Relaxed structures from a DFT study of a Ge vacancy near the interface of HfO2/SiO2 on Si0.75Ge0.25(001) strained to Si

They can include metastable forms and reference structures, such as a clean host or a free molecule. Learned potentials proposed many of the starting structures, and made any amorphous part.

A periodic cell (Ge21H4Hf33O130Si100, charge -2), relaxed in HSE06:
288
Lattice="10.8885 0 0 0 10.8885 0 1.0626 -0.3853 38.1647" pbc="T T T"
O 2.814 2.826 0.089
O 8.222 8.176 0.152
Si 4.016 3.914 0.293
Si 9.426 9.271 0.261
Si 4.031 9.418 0.332
Si 1.565 1.83 0.411
Si 1.962 7.105 0.354
Si 7.468 1.822 0.549
Si 7.128 7.017 0.474
Si 9.101 3.583 0.553
Ge 2.789 0.1 1.574
Si 0.198 8.153 1.554
Si 8.488 0.07 1.672
Si 5.639 2.801 1.655
Si 3.025 5.563 1.719
Ge 5.495 8.198 1.74
Ge 8.249 5.409 1.77
Ge 0.052 2.869 1.875
Si 4.247 1.422 2.983
Si 9.767 6.778 3
Si 1.509 9.547 2.998
Ge 6.986 9.646 3.003
Si 9.739 1.321 3.2
Si 6.854 4.121 3.184
Ge 1.499 4.379 3.178
Si 4.187 6.875 3.27
Si 5.574 0.054 4.396
Si 8.316 2.726 4.442
Ge 2.891 2.795 4.41
Ge 8.386 8.182 4.351
Si 0.23 -0.043 4.469
Si 5.582 5.505 4.562
Si 2.651 8.192 4.591
Si 0.164 5.755 4.676
Si 9.993 9.255 5.746
Si 1.589 1.343 5.812
Si 7.005 1.315 5.753
Si 9.727 4.103 5.766
Si 7.05 6.818 5.832
Si 4.247 9.533 5.754
Si 4.149 4.205 5.857
Si 0.818 7.495 6.392
Si 0.217 2.725 7.14
Ge 5.595 2.715 7.126
Si 5.642 8.169 7.148
Ge 8.489 10.732 7.066
Si 2.96 -0.003 7.179
Si 8.445 5.464 7.179
Ge 2.674 5.69 7.155
Ge 1.523 9.262 8.241
Si 9.996 6.814 8.33
Si 9.789 1.284 8.466
Si 1.585 4.07 8.534
Ge 7.033 4.077 8.504
Si 4.322 6.758 8.524
Si 7.072 9.463 8.511
Si 4.322 1.318 8.559
Si 11.115 10.716 9.734
Si 8.512 8.08 9.774
Si 5.748 -0.032 9.877
Ge 8.399 2.624 9.886
Si 2.983 2.733 9.865
Si 5.666 5.413 9.901
Si 11.105 5.408 9.88
Ge 2.978 8.16 9.885
Si 1.587 1.261 11.012
Si 9.742 4.052 11.215
Si 7.084 6.774 11.168
Si 4.415 9.505 11.225
Si 9.751 9.468 11.245
Si 7.041 1.284 11.345
Si 4.343 4.061 11.313
Si 1.601 6.751 11.256
Ge 11.094 2.553 12.435
Ge 3.004 0.048 12.451
Ge 8.373 5.411 12.625
Si 3.01 5.484 12.647
Ge 5.751 8.118 12.649
Si 11.134 8.118 12.612
Si 8.393 -0.099 12.71
Si 5.695 2.676 12.708
Ge 1.591 3.987 13.789
Si 1.681 9.532 13.818
Si 4.322 1.281 14.025
Si 9.803 1.252 13.998
Si 9.781 6.788 14.018
Si 7.018 4.051 14.1
Si 4.29 6.859 14.118
Ge 7.082 9.452 14.263
Si 10.944 5.126 15.145
Si 0.587 0.124 15.231
Si 2.666 2.445 15.17
Si 8.738 2.908 15.252
Si 3.305 8.721 15.286
Si 5.104 10.356 15.317
Si 5.89 5.712 15.391
Si 8.291 7.776 15.568
O 1.603 1.318 15.702
O 9.842 4.032 15.75
O 7.108 6.694 15.872
H 0.82 5.709 16.272
O 3.066 3.25 16.537
O 8.199 2.162 16.622
H 5.348 -0.123 16.734
O 11.233 10.207 16.66
O 5.172 5.353 16.829
O 2.538 8.63 16.791
O 8.932 8.031 17.088
Si 1.325 9.332 17.617
Si 7.898 2.681 18.11
Si 2.614 3.344 18.071
O 6.506 3.501 18.065
O 1.1 3.953 18.236
Si 5.343 4.608 18.229
O 10.076 5.89 18.162
Si 9.832 7.483 18.314
O 11.267 8.224 18.338
O 9.252 3.445 18.622
O 2.68 1.881 18.737
O 3.856 4.172 18.745
Si 10.529 4.46 18.775
O 1.977 10.233 18.812
O 7.522 1.468 19.098
O 5.949 5.53 19.431
Si 2.061 0.723 19.645
O 9.073 7.739 19.772
O 11.443 1.222 20.036
O 6.664 10.071 20.136
Si 7.536 0.542 20.399
O 10.718 4.682 20.364
O 9.118 0.229 20.657
Si 6.367 5.165 20.946
O 2.91 0.565 21.015
Si 10.398 1.009 21.217
O 7.809 4.524 21.267
Si 9.208 7.967 21.366
Hf 5.993 8.779 21.437
O 5.261 4.152 21.6
O 6.35 6.637 21.653
O 7.047 1.218 21.779
O 3.237 5.762 21.84
O 10.339 8.937 21.817
Hf 9.713 4.449 21.965
O 10.039 2.395 22.061
O 4.147 8.229 22.052
O 9.32 6.555 22.222
O 7.844 8.522 22.171
O 2.832 3.152 22.332
O 1.552 7.708 22.326
Si 3.872 4.368 22.357
O 11.07 0.276 22.502
Si 3.012 7.191 22.542
O 5.437 10.234 22.735
Hf 3.108 1.039 22.913
O 11.262 4.796 23.317
Hf 0.697 9.237 23.305
Hf 7.567 6.615 23.465
O 2.6 9.962 23.451
Hf 6.568 0.849 23.668
O 4.868 1.916 23.722
O 1.579 1.826 23.895
O 3.829 4.595 24.014
O 6.456 5.002 23.998
Hf 10.43 1.547 24.111
O 8.841 4.861 24.114
O 8.397 1.979 24.164
O 3.343 7.209 24.214
O 5.875 7.597 24.208
Hf 1.831 3.833 24.349
Hf 4.446 9.192 24.288
O 11.448 7.832 24.835
Hf 10.407 6.035 24.89
O 8.704 7.431 24.937
O 10.63 10.62 24.907
O 6.207 10.162 25.059
Hf 7.487 3.606 25.185
Hf 5.031 5.916 25.161
O 3.698 0.331 25.25
O 10.992 3.058 25.432
O 1.358 5.487 25.621
O 6.557 1.683 25.678
Hf 4.518 2.182 25.865
O 2.701 3.011 26.066
O 5.57 4.007 26.103
Hf 2.145 7.318 26.185
O 3.695 8.775 26.19
O 6.676 6.28 26.505
O 3.739 6.025 26.677
O 8.596 9.769 26.686
O 9.772 6.007 26.768
Hf 6.816 -0.231 26.919
Hf 8.29 7.58 26.943
O 1.447 0.775 27.035
O 1.272 9.127 27.047
Hf 10.516 10.432 26.967
O 7.969 3.761 27.08
Hf 3.01 10.471 27.086
O 9.915 1.458 27.227
Hf 0.925 2.712 27.341
O 4.68 0.911 27.518
O 6.477 8.852 27.738
Hf 6.497 4.927 28.073
O 1.934 6.91 28.237
O 9.964 7.943 28.184
O 7.241 1.155 28.35
O 10.371 3.924 28.368
O 2.225 3.792 28.494
Hf 8.857 2.507 28.561
O 4.894 3.704 28.652
Hf 3.37 5.472 28.673
O 8.014 6.185 28.709
Hf 9.946 5.868 28.923
O 5.203 6.417 29.017
O 10.609 10.334 29.044
O 2.765 9.729 29.055
Hf 0.82 8.518 29.157
Hf 5.576 1.892 29.39
O 0.903 1.878 29.532
O 7.285 3.479 29.584
Hf 5.736 8.36 29.57
O 5.387 10.523 29.843
O 3.704 1.53 30.067
O 11.054 6.945 30.276
O 9.255 1.882 30.439
Hf 2.33 2.99 30.389
O 2.871 5.118 30.547
O 7.348 8.229 30.544
Hf 3.586 10.393 30.717
Hf 10.874 0.494 30.767
O 9.529 4.668 30.92
O 4.391 8.513 31.075
O 0.884 9.37 31.061
O 5.827 2.523 31.422
Hf 7.909 3.264 31.587
O 1.92 0.865 31.785
O 1.037 3.702 31.842
Si 10.559 4.514 32.149
Si 7.694 8.417 32.112
O 3.487 3.405 32.237
O 7.046 4.944 32.254
O 9.156 7.854 32.343
Hf 11.145 7.885 32.345
O 2.379 7.232 32.436
O 9.857 0.112 32.452
O 7.455 9.962 32.487
Si 4.807 2.621 32.704
Hf 2.499 5.206 32.653
O 7.791 1.712 32.782
O 11.223 5.83 32.787
O 6.491 7.604 32.928
O 3.183 9.861 32.882
O 4.227 1.132 33.034
Si 8.387 0.26 33.11
O 4.709 5.975 33.111
Si 2.716 0.497 33.186
O 9.732 3.617 33.247
Hf 4.03 7.972 33.164
Si 6.357 5.955 33.276
O 5.401 3.332 34.036
O 11.139 8.733 34.118
O 1.901 0.809 34.5
O 2.434 5.225 34.596
O 8.218 0.084 34.721
O 7.153 5.855 34.683
Si 9.95 3.451 34.926
O 3.389 7.624 34.992
O 11.483 2.91 35.225
O 8.76 2.502 35.408
O 9.224 7.466 35.404
O 3.458 2.557 35.491
O 9.58 4.921 35.457
Si 1.926 1.987 35.643
Si 5.082 2.82 35.586
Si 2.418 6.462 35.645
Si 10.714 8.141 35.563
O 6.164 1.588 35.674
Si 8.439 6.075 35.676
Si 7.772 1.253 35.754
O 11.789 6.975 35.855
O 5.416 3.812 36.822
O 10.776 9.191 36.809
O 1.82 1.33 37.103
O 2.816 5.902 37.102
O 8.095 0.802 37.245
O 7.806 6.023 37.152
H 5.776 9.562 37.281
H 10.631 3.596 37.372
O 3.971 7.95 37.993

A periodic cell (Ge21H4Hf33O130Si100), relaxed in HSE06:
288
Lattice="10.8885 0 0 0 10.8885 0 1.0626 -0.3853 38.1647" pbc="T T T"
O 2.854 2.758 0.167
O 8.319 8.135 0.193
Si 9.496 9.255 0.25
Si 4.052 3.859 0.281
Si 2.008 7.064 0.334
Si 1.591 1.772 0.427
Si 4.075 9.396 0.374
Si 7.22 6.976 0.462
Si 7.518 1.78 0.556
Si 9.176 3.52 0.617
Ge 2.794 0.049 1.625
Si 5.685 2.766 1.646
Si 0.256 8.13 1.556
Si 8.552 0.032 1.691
Si 3.05 5.504 1.686
Ge 5.606 8.174 1.716
Ge 8.333 5.382 1.796
Ge 0.085 2.737 1.964
Si 4.285 1.388 2.966
Si 9.83 6.792 3.034
Ge 7.067 9.614 3.035
Si 1.497 9.505 3.059
Si 6.928 4.068 3.165
Ge 1.55 4.308 3.152
Si 4.314 6.788 3.158
Si 9.781 1.177 3.323
Si 5.644 0.07 4.373
Ge 2.899 2.718 4.398
Ge 8.41 8.121 4.438
Si 2.931 8.223 4.43
Si 8.38 2.71 4.46
Si 5.616 5.428 4.517
Si 0.236 5.698 4.647
Si 0.201 10.632 4.693
Si 1.562 1.313 5.818
Si 7.002 1.358 5.758
Si 4.223 4.096 5.794
Si 9.747 4.133 5.799
Si 6.984 6.782 5.815
Si 4.336 9.583 5.752
Si 1.576 7.186 6.057
Si 9.766 9.146 6.142
Si 2.981 0.014 7.144
Si 0.201 2.722 7.141
Ge 5.605 2.704 7.149
Ge 8.347 -0.071 7.158
Ge 2.895 5.523 7.185
Si 8.379 5.48 7.156
Si 5.647 8.186 7.155
Ge 1.549 9.234 8.106
Si 9.678 7.09 8.246
Si 9.748 1.32 8.481
Si 1.501 4.135 8.512
Ge 7.013 4.089 8.527
Si 4.254 1.377 8.571
Si 4.359 6.787 8.554
Si 6.936 9.552 8.575
Si 11.033 5.628 9.72
Si 11.062 10.684 9.668
Si 5.641 0.055 9.922
Ge 8.379 2.665 9.912
Si 2.896 2.798 9.857
Si 5.647 5.419 9.931
Ge 2.942 8.17 9.855
Si 8.321 8.174 9.862
Si 1.523 1.273 10.957
Si 9.706 4.198 11.125
Si 1.533 6.811 11.223
Si 6.983 6.805 11.237
Si 9.692 9.51 11.243
Si 4.331 9.559 11.231
Si 4.281 4.09 11.313
Si 6.994 1.339 11.36
Ge 2.921 0.103 12.446
Ge 11.035 2.634 12.35
Si 2.941 5.527 12.62
Ge 8.337 5.46 12.634
Si 11.076 8.163 12.601
Si 8.344 -0.046 12.711
Si 5.643 2.721 12.714
Ge 5.655 8.169 12.676
Ge 1.541 4.011 13.751
Si 1.617 9.577 13.804
Si 4.269 1.316 14.012
Si 9.759 1.329 13.952
Si 9.743 6.833 14.021
Si 6.97 4.092 14.098
Si 4.207 6.891 14.125
Ge 7.033 9.499 14.265
Si 10.908 5.158 15.128
Si 0.526 0.172 15.213
Si 2.619 2.489 15.16
Si 8.688 2.945 15.25
Si 3.237 8.764 15.28
Si 5.047 10.396 15.312
Si 5.828 5.745 15.389
Si 8.247 7.817 15.573
O 1.554 1.358 15.658
O 9.794 4.077 15.71
O 7.044 6.747 15.808
H 0.815 5.724 16.238
O 3.009 3.303 16.509
O 8.171 2.177 16.6
O 11.163 10.255 16.628
H 5.285 -0.062 16.72
O 5.14 5.385 16.824
O 2.457 8.675 16.755
O 8.873 8.051 17.081
Si 1.254 9.384 17.605
O 6.466 3.509 18.009
Si 7.864 2.697 18.102
Si 2.572 3.381 18.062
O 10.048 5.92 18.129
O 1.06 3.991 18.205
Si 5.32 4.624 18.228
Si 9.782 7.505 18.319
O 11.203 8.271 18.308
O 9.216 3.48 18.577
O 2.641 1.909 18.697
O 3.824 4.199 18.718
Si 10.491 4.492 18.77
O 1.931 10.281 18.771
O 7.494 1.484 19.082
O 5.945 5.53 19.419
Si 2.033 0.76 19.635
O 9.032 7.751 19.766
O 11.42 1.256 20.026
O 6.648 10.083 20.122
O 10.685 4.707 20.348
Si 7.517 0.553 20.392
O 9.103 0.248 20.627
Si 6.366 5.175 20.944
O 2.898 0.585 20.984
Si 10.376 1.024 21.21
O 7.805 4.524 21.243
Si 9.191 7.981 21.367
Hf 5.984 8.793 21.44
O 5.256 4.161 21.585
O 6.355 6.649 21.64
O 7.035 1.229 21.77
O 3.232 5.767 21.831
O 10.342 8.94 21.784
Hf 9.699 4.459 21.973
O 4.143 8.232 22.04
O 10.024 2.408 22.052
O 9.302 6.566 22.211
O 7.837 8.545 22.176
O 2.833 3.155 22.318
O 1.549 7.713 22.314
Si 3.869 4.375 22.35
O 11.046 0.28 22.488
Si 3.008 7.195 22.535
O 5.417 10.249 22.729
Hf 3.109 1.044 22.896
O 11.261 4.801 23.306
Hf 0.691 9.24 23.291
O 2.591 9.972 23.433
Hf 7.559 6.627 23.471
Hf 6.563 0.853 23.666
O 4.86 1.919 23.721
O 1.577 1.826 23.876
O 3.826 4.6 24.006
O 6.454 5.007 23.991
Hf 10.427 1.548 24.106
O 8.839 4.863 24.1
O 8.394 1.981 24.158
O 3.338 7.215 24.207
O 5.868 7.602 24.203
Hf 1.83 3.834 24.339
Hf 4.436 9.2 24.289
O 11.447 7.833 24.824
Hf 10.408 6.035 24.885
O 8.706 7.431 24.936
O 10.637 10.622 24.899
O 6.211 10.159 25.049
O 3.702 0.32 25.25
Hf 7.484 3.606 25.181
Hf 5.028 5.917 25.157
O 10.993 3.058 25.424
O 1.358 5.486 25.613
O 6.555 1.682 25.673
Hf 4.516 2.179 25.863
O 2.698 3.01 26.056
O 5.567 4.005 26.099
Hf 2.142 7.315 26.177
O 3.696 8.769 26.189
O 6.68 6.271 26.502
O 3.737 6.021 26.674
O 8.605 9.763 26.68
O 9.773 5.998 26.765
Hf 6.825 -0.243 26.909
Hf 8.292 7.575 26.942
O 1.454 0.772 27.039
O 1.274 9.12 27.044
Hf 10.524 10.429 26.958
O 7.969 3.75 27.079
Hf 3.016 10.465 27.086
O 9.924 1.455 27.221
Hf 0.928 2.71 27.329
O 4.679 0.909 27.52
O 6.495 8.838 27.735
Hf 6.498 4.918 28.069
O 1.925 6.894 28.233
O 9.967 7.928 28.186
O 7.245 1.141 28.342
O 10.373 3.913 28.371
O 2.23 3.781 28.494
Hf 8.86 2.496 28.553
O 4.898 3.688 28.653
Hf 3.369 5.467 28.665
O 8.018 6.169 28.713
Hf 9.951 5.86 28.913
O 5.205 6.408 29.015
O 10.616 10.323 29.041
Hf 0.824 8.508 29.148
O 2.771 9.707 29.052
Hf 5.581 1.876 29.377
O 0.913 1.867 29.547
O 7.287 3.462 29.585
Hf 5.757 8.346 29.567
O 5.388 10.494 29.833
O 3.716 1.508 30.081
O 11.053 6.938 30.284
O 9.252 1.859 30.439
Hf 2.348 2.975 30.382
O 2.882 5.108 30.55
O 7.364 8.221 30.557
Hf 3.59 10.367 30.71
Hf 10.883 0.481 30.759
O 9.539 4.632 30.948
O 4.413 8.491 31.085
O 0.905 9.356 31.057
O 5.85 2.483 31.43
Hf 7.92 3.235 31.575
O 1.932 0.842 31.803
O 1.065 3.685 31.852
Si 7.713 8.411 32.121
O 3.517 3.393 32.239
Si 10.583 4.489 32.162
O 7.074 4.913 32.28
Hf 11.162 7.864 32.322
O 2.402 7.212 32.442
O 9.174 7.852 32.368
O 9.88 0.094 32.459
O 7.468 9.953 32.51
Hf 2.519 5.186 32.639
Si 4.826 2.593 32.702
O 7.824 1.71 32.821
O 11.244 5.813 32.793
O 6.518 7.587 32.945
O 3.205 9.838 32.893
Si 8.415 0.248 33.114
O 4.237 1.119 33.071
O 4.74 5.954 33.133
Hf 4.059 7.953 33.148
Si 2.732 0.47 33.192
O 9.79 3.588 33.286
Si 6.388 5.939 33.285
O 5.422 3.292 34.049
O 11.181 8.702 34.122
O 1.929 0.773 34.527
O 2.452 5.197 34.6
O 8.27 0.064 34.737
O 7.196 5.836 34.7
Si 9.999 3.426 34.941
O 3.423 7.608 35.004
O 11.523 2.879 35.289
O 9.267 7.446 35.446
O 8.817 2.485 35.47
O 9.634 4.892 35.501
O 3.496 2.505 35.554
Si 5.118 2.774 35.581
Si 2.452 6.444 35.624
Si 10.762 8.119 35.557
O 6.219 1.563 35.719
Si 1.96 1.944 35.661
Si 8.49 6.046 35.672
Si 7.828 1.228 35.764
O 11.832 6.964 35.903
O 5.436 3.767 36.839
O 10.824 9.179 36.817
O 1.85 1.288 37.141
O 2.858 5.88 37.097
O 7.868 5.984 37.17
O 8.155 0.759 37.266
H 5.794 9.61 37.348
H 10.801 3.519 37.472
O 4.049 7.902 38.041

A periodic cell (Ge21H4Hf33O130Si100, charge +1, net moment 1 μB), relaxed in HSE06:
288
Lattice="10.8885 0 0 0 10.8885 0 1.0626 -0.3853 38.1647" pbc="T T T"
O 2.815 2.711 0.176
O 8.322 8.095 0.18
Si 9.481 9.231 0.218
Si 4.025 3.803 0.252
Si 2.004 7.025 0.303
Si 1.569 1.691 0.384
Si 7.209 6.946 0.408
Si 4.051 9.368 0.368
Si 7.495 1.739 0.537
Si 9.163 3.457 0.609
Si 0.246 8.109 1.522
Ge 2.76 0.004 1.636
Si 5.66 2.722 1.63
Si 3.043 5.452 1.649
Si 8.52 -0.011 1.682
Ge 8.303 5.345 1.74
Ge 5.601 8.133 1.668
Ge 10.94 2.585 1.933
Si 4.264 1.344 2.955
Ge 1.53 4.171 3.019
Si 9.798 6.772 2.961
Ge 7.021 9.588 3.01
Si 6.911 4.048 3.13
Si 4.325 6.752 3.101
Si 1.446 9.462 3.071
Si 9.742 1.073 3.366
Si 5.584 0.018 4.374
Ge 2.891 2.689 4.37
Si 8.36 2.688 4.424
Si 0.188 5.506 4.433
Si 2.931 8.166 4.355
Ge 8.426 8.151 4.391
Si 5.64 5.434 4.501
Si 0.156 10.529 4.818
Si 6.943 1.38 5.7
Si 1.506 6.928 5.719
Si 1.541 1.307 5.816
Si 4.212 4.104 5.755
Si 9.723 4.1 5.767
Si 7.02 6.818 5.8
Si 4.262 9.545 5.766
Si 11.015 8.505 6.827
Si 0.215 2.755 7.132
Ge 2.863 5.531 7.141
Si 8.423 5.52 7.133
Si 5.639 8.191 7.129
Si 2.984 0.074 7.168
Ge 8.26 0.122 7.217
Ge 5.61 2.764 7.16
Si 9.752 7.027 8.364
Ge 1.518 9.595 8.444
Si 9.763 1.412 8.513
Si 1.524 4.146 8.517
Ge 7.016 4.178 8.517
Si 4.299 6.84 8.515
Si 6.978 9.521 8.536
Si 4.29 1.413 8.577
Si 11.074 5.593 9.8
Si 11.041 0.025 9.885
Si 5.685 0.079 9.908
Ge 8.335 2.746 9.934
Si 2.935 2.844 9.874
Si 5.621 5.505 9.919
Ge 2.923 8.205 9.89
Si 8.378 8.221 9.886
Si 1.55 1.437 11.091
Si 9.71 4.219 11.184
Si 6.992 6.866 11.233
Si 4.353 9.591 11.229
Si 4.303 4.148 11.327
Si 1.54 6.843 11.271
Si 9.686 9.582 11.315
Si 6.997 1.371 11.375
Ge 2.958 0.153 12.467
Ge 11.05 2.74 12.47
Ge 8.326 5.514 12.649
Si 11.085 8.211 12.635
Si 5.651 2.767 12.731
Si 2.966 5.577 12.655
Ge 5.678 8.226 12.696
Si 8.334 0.008 12.766
Ge 1.559 4.117 13.841
Si 1.641 9.626 13.815
Si 4.282 1.365 14.043
Si 9.765 1.376 13.999
Si 9.735 6.886 14.039
Si 6.98 4.136 14.117
Si 4.232 6.945 14.139
Ge 7.026 9.554 14.311
Si 0.537 0.21 15.233
Si 2.629 2.54 15.193
Si 10.904 5.245 15.193
Si 8.697 2.996 15.287
Si 3.246 8.804 15.303
Si 5.83 5.783 15.415
Si 5.045 10.447 15.357
Si 8.246 7.862 15.601
O 1.558 1.406 15.662
O 9.799 4.135 15.731
O 7.049 6.785 15.819
H 0.776 5.849 16.304
O 3.032 3.329 16.543
O 8.166 2.217 16.615
O 11.179 10.275 16.629
H 5.288 -0.017 16.763
O 5.129 5.424 16.835
O 2.456 8.686 16.76
O 8.882 8.088 17.093
Si 1.26 9.403 17.623
O 6.455 3.544 17.998
Si 7.85 2.729 18.125
Si 2.57 3.411 18.095
O 10.039 5.943 18.137
O 1.053 4.017 18.201
Si 5.313 4.659 18.244
Si 9.78 7.528 18.34
O 11.204 8.293 18.316
O 9.208 3.506 18.587
O 2.646 1.937 18.717
O 3.817 4.242 18.74
Si 10.486 4.517 18.787
O 1.949 10.308 18.765
O 7.464 1.514 19.089
O 5.951 5.564 19.421
Si 2.041 0.779 19.651
O 9.016 7.772 19.769
O 11.424 1.267 20.024
O 6.644 10.092 20.111
Si 7.512 0.562 20.388
O 10.692 4.73 20.357
O 9.103 0.265 20.59
Si 6.369 5.192 20.947
O 2.907 0.587 20.991
Si 10.37 1.033 21.202
O 7.806 4.532 21.227
Si 9.181 7.995 21.374
Hf 5.98 8.808 21.44
O 5.256 4.173 21.573
O 6.362 6.665 21.642
O 7.043 1.226 21.773
O 3.228 5.768 21.819
O 10.344 8.948 21.766
O 10.017 2.417 22.041
Hf 9.693 4.466 21.98
O 4.142 8.232 22.03
O 9.293 6.577 22.208
O 7.833 8.567 22.181
O 2.839 3.154 22.311
Si 3.869 4.379 22.342
O 1.546 7.716 22.3
O 11.028 0.283 22.479
Si 3.004 7.197 22.524
O 5.4 10.263 22.723
Hf 3.118 1.043 22.908
O 11.261 4.807 23.299
Hf 0.688 9.241 23.282
O 2.584 9.971 23.426
Hf 7.556 6.637 23.475
Hf 6.563 0.853 23.669
O 4.867 1.931 23.723
O 1.573 1.825 23.864
O 3.824 4.605 23.996
O 6.455 5.011 23.98
Hf 10.423 1.547 24.099
O 8.838 4.865 24.089
O 8.392 1.985 24.15
O 3.334 7.217 24.196
O 5.864 7.607 24.201
Hf 1.83 3.833 24.328
Hf 4.429 9.2 24.281
O 11.447 7.829 24.812
Hf 10.408 6.033 24.881
O 8.709 7.433 24.935
O 10.633 10.618 24.886
O 6.21 10.156 25.038
Hf 5.026 5.916 25.147
O 3.7 0.322 25.231
Hf 7.482 3.607 25.172
O 10.991 3.061 25.411
O 1.358 5.483 25.606
O 6.557 1.677 25.672
Hf 4.518 2.181 25.86
O 2.697 3.006 26.043
O 5.567 4.004 26.086
Hf 2.141 7.312 26.165
O 3.695 8.768 26.18
O 6.682 6.261 26.49
O 3.736 6.019 26.665
O 8.603 9.756 26.672
O 9.769 5.986 26.758
Hf 6.821 -0.255 26.901
Hf 8.287 7.569 26.937
Hf 10.52 10.424 26.941
O 1.449 0.768 27.022
O 1.268 9.113 27.03
O 7.967 3.742 27.07
Hf 3.011 10.462 27.073
O 9.92 1.45 27.201
Hf 0.922 2.705 27.311
O 4.677 0.896 27.508
O 6.497 8.819 27.721
Hf 6.493 4.907 28.056
O 1.92 6.886 28.222
O 9.96 7.915 28.18
O 7.244 1.126 28.333
O 10.369 3.901 28.364
Hf 8.855 2.484 28.538
O 2.226 3.769 28.48
O 4.893 3.669 28.632
Hf 3.361 5.457 28.649
O 8.011 6.156 28.707
Hf 9.943 5.846 28.899
O 5.199 6.39 29.004
O 2.761 9.698 29.035
O 10.61 10.313 29.024
Hf 0.817 8.496 29.131
Hf 5.578 1.863 29.357
O 0.905 1.855 29.533
O 7.279 3.444 29.572
Hf 5.758 8.326 29.55
O 5.384 10.469 29.81
O 3.714 1.491 30.067
O 11.046 6.921 30.275
O 9.243 1.841 30.427
Hf 2.343 2.956 30.363
O 2.876 5.091 30.537
O 7.365 8.208 30.543
Hf 10.877 0.466 30.74
Hf 3.59 10.348 30.687
O 9.53 4.606 30.946
O 0.895 9.338 31.042
O 4.409 8.469 31.068
O 5.848 2.452 31.416
Hf 7.914 3.209 31.556
O 1.929 0.821 31.779
O 1.063 3.664 31.841
Si 7.706 8.394 32.107
O 3.514 3.373 32.223
Si 10.579 4.465 32.154
O 7.059 4.888 32.253
Hf 11.152 7.84 32.294
O 9.876 0.072 32.443
O 2.394 7.192 32.427
O 9.165 7.832 32.366
O 7.458 9.935 32.503
Hf 2.513 5.165 32.615
Si 4.82 2.567 32.68
O 7.823 1.693 32.822
O 11.236 5.791 32.783
O 6.507 7.565 32.925
O 3.201 9.814 32.874
Si 8.412 0.227 33.098
O 4.228 1.099 33.063
O 4.73 5.93 33.117
Hf 4.053 7.932 33.121
Si 2.724 0.445 33.164
O 9.793 3.561 33.285
Si 6.377 5.917 33.254
O 5.415 3.263 34.034
O 11.185 8.678 34.104
O 1.91 0.746 34.494
O 2.435 5.172 34.585
O 8.28 0.035 34.725
O 7.197 5.807 34.665
Si 9.995 3.398 34.931
O 3.421 7.585 34.99
O 11.517 2.85 35.296
O 9.267 7.42 35.43
O 3.489 2.462 35.548
O 8.817 2.458 35.482
O 9.632 4.862 35.503
Si 10.76 8.098 35.531
Si 1.951 1.905 35.631
Si 5.11 2.73 35.552
Si 8.486 6.019 35.632
Si 2.445 6.423 35.597
Si 7.826 1.196 35.743
O 6.215 1.526 35.703
O 11.834 6.956 35.912
O 5.42 3.713 36.825
O 10.803 9.166 36.797
O 1.844 1.216 37.102
O 2.849 5.845 37.075
O 7.843 5.966 37.128
O 8.136 0.717 37.255
H 5.748 9.635 37.36
H 10.836 3.437 37.481
O 4.047 7.864 38.025
